DFT results

| Compound | Case | Method | Increase in potential energy at t = 13.52 fs [eV] | Increase in potential energy at t = 26.99 fs [eV] | Increase in potential energy at t = 41.92 fs [eV] | Increase in potential energy at t = 57.28 fs [eV] | Increase in potential energy at t = 76 fs [eV] | Increase in potential energy at t = 100.72 fs [eV] |
|---|---|---|---|---|---|---|---|---|
| monoclinic-phase HfO2 (-111), bare prior to replacing O with 2 F (0.8 per square nanometre) | recoil ejection of HfF2 from the surface, 21.24 eV recoil along the outward surface normal applied to HfF2 as a unit, bridging ligands included, 5 Hf-O and 3 F-Hf surface bonds, Hf 1.23 Å beneath the topmost atom, 1.31 nm² supercell, T = 0 K, single MD trajectory | r2SCAN molecular dynamics | 2.75 | 5.57 | 7.65 | 9.99 | 11.18 | 11.73 |